DFT results

Calculations on randomly placed Al atoms on Ni sites in NiAl (space group Pm-3m) (6.1 per 100 lattice sites, or 12% of the Ni sites) with GGA-PBEsol yield a shortest distance from Ni to the nearest Ni of 2.75 Å, a shortest distance from Ni to the nearest Al of 2.34 Å and a shortest distance from Al to the nearest Al of 2.53 Å.

With LAK on r2SCAN geometries, we obtain for an In atom (neighbours O at 2.09, 2.12, 2.16, 2.24 and 2.27 Å; nearest metal Ga at 2.87 Å; 3.78 Å from the defect) at an O vacancy (charge +1; the missing O was bonded to 2 Ga and 1 Zn; nearest metals Ga at 1.7 Å, Ga at 1.7 Å, Zn at 2.0 Å, Zn at 3.1 Å and Zn at 3.5 Å) in amorphous phase of In-Ga-Zn-O with 1:3:6 cation stoichiometry (remark: a learned potential made the glass; this form is never the stable one in HSE06) a net s spin on the atom (in its PAW sphere) of 0.004 electrons, a net p spin on the atom (in its PAW sphere) of 0.002 electrons and a net d spin on the atom (in its PAW sphere) of 0.000 electrons.

With r2SCAN+rVV10, we obtain for the reaction Hf(NEtMe)4 → Hf(NEtMe)3* + NEtMe* (Hf(NEtMe)4 = tetrakis(ethylmethylamido)hafnium) on bare Cu(111) (1.48 nm² cell) (remark: this method missed its lab check on barriers) an activation barrier (from the adsorbed state) of 0.41 eV and a transition-state energy (relative to the separated reactants) of -1.52 eV.

Calculations on an added Cu atom in a-Y2Si2O7 (q = 0 e, averaged over the simulation cells) with HSE06 on r2SCAN geometries (remark: not checked against measurements; a learned potential made the glass; charge or spin leaves the guest in some cells; a saddle is unconfirmed) yield a barrier to migrate 10 Å from its lowest site of 1.45 eV.

With HSE06 on r2SCAN geometries, we obtain for an O atom (neighbours Zn at 1.97 Å (which has 4 O), In at 2.16 Å (5 O), In at 2.21 Å (4 O), In at 2.29 Å (6 O); 2.87 Å from the defect) at an O vacancy (charge +1; the missing O was bonded to 3 In and 2 Zn; nearest metals In at 2.4 Å, Zn at 2.4 Å, In at 2.5 Å, Zn at 2.5 Å and In at 2.6 Å) in amorphous phase of In-Ga-Zn-O with 4:1:1 cation stoichiometry (remark: not checked against measurements; a learned potential made the glass; it may ionize in a larger cell; this form is never the stable one in HSE06) an isotropic ¹⁷O hyperfine coupling of -75.7 MHz, a principal ¹⁷O hyperfine value (smallest in size) of -64.1 MHz, a principal ¹⁷O hyperfine value (middle in size) of -64.3 MHz and a principal ¹⁷O hyperfine value (largest in size) of -98.7 MHz.

Calculations on a Zn atom (bonded to 5 O; to 4 O without the defect; 3.11 Å from the defect) at interstitial H (charge -1; as a hydroxyl; nearest metals Ga at 2.4 Å, In at 2.6 Å, Zn at 2.7 Å, In at 2.7 Å and In at 2.9 Å) in amorphous phase of In-Ga-Zn-O with 3:1:2 cation stoichiometry with r²SCAN (remark: not checked against measurements; a learned potential made the glass; metals trap two of the electrons, and in HSE06 such forms are almost never as stable as charge +1; includes a lasting rearrangement of the glass; without the cell's charged background, about 0.2 eV higher per unit of positive charge; with the core hole its sign may differ) yield an initial-state Zn 1s binding-energy shift (relative to its element's mean in the defect-free film) of -0.02 eV and an initial-state Zn 1s binding-energy shift (relative to the same atom without the defect) of 0.14 eV.

With scalar-relativistic Hartree-Fock, we obtain for a two-atom system of uncharged Cu and Cs in free space (lowest electronic state found, head-on collision, vs. center-of-mass energy) (remark: not checked against measurements) a distance of closest approach (at 3 eV) of 2.115 Å, a distance of closest approach (at 10 eV) of 1.709 Å, a distance of closest approach (at 30 eV) of 1.407 Å, a distance of closest approach (at 100 eV) of 1.113 Å, a distance of closest approach (at 300 eV) of 0.880 Å and a distance of closest approach (at 1000 eV) of 0.643 Å.

With PBE0-D3(BJ)/SMD//B3LYP-D4, we obtain for aqueous-phase Si–F bond scission in Si(OH)3-F by water (aided by NH3) (3 extra explicit H2O, [etchant] = 1 M, associative pathway) (remark: this method missed its lab check) a Gibbs energy of the product complex relative to the separated reactants (25 °C) of -9.0 kJ/mol.

Calculations on gaseous SbH2(SMe) (name: dihydrido(methanethiolato)antimony) with ωB97X-D3(BJ) yield a zero-point energy of 1.458 eV, a lowest harmonic wavenumber of 166 cm-1 and a highest harmonic wavenumber of 3164 cm-1.

Calculations on a native Al interstitial (Al_i) in monoclinic AuAl (space group P2_1/m) (angle between the a and c axes of 92°) with r²SCAN (remark: not checked against measurements; a lower path may exist) yield a migration volume (across (001)) of 8.0 Å³, a Vineyard attempt frequency (across (001)) of 0.25 THz and a magnitude of the saddle's imaginary frequency (across (001)) of 1.0 THz.

Calculations on an N atom (bonded to 3 Si at 1.70 to 1.81 Å; 1.7 Å from the defect's centre; 0.9 Å into the 4H-SiC from the interface) at a Si dangling bond (backed by two C and one N) (charge +1; 0.9 Å into the 4H-SiC from the interface) in a stack of nitrided SiO2/4H-SiC(11-20) with HSE06 ΔSCF (remark: atoms' shifts narrowly missed their lab check; one small model of the interface) yield a core-level N 1s binding energy (from the valence band maximum of 4H-SiC, calibrated to one measured line) of 397.08 eV.

Calculations on an O atom (bonded to 2 In and 1 Ga at 1.84 to 2.08 Å) in amorphous In-Ga oxide (In:Ga = 2:1) (defect-free, quenched sample 1) with LAK on r2SCAN geometries (remark: such values missed their lab check; a learned potential made the glass) yield a quadrupole coupling C_Q of ¹⁷O of 5.08 MHz.